Computed values

bare amorphous Al₂O₃ substrate, surface O atom (bonded to 2 Al, and to Hf of the adsorbate; 0.2 Å above the adsorbate-free surface's top heavy atom; one of 2 alike) beside intact adsorbed HfCl4, coverage 0.90 per nm²; r2SCAN+rVV10 (remark: one small patch, and a learned potential made the glass; at best metastable, as a reacted form is lower); shortest O–Al bond length 1.77 Å; longest O-Al bond distance 1.91 Å; substrate–adsorbate bond distance d(O–Hf) 2.13 Å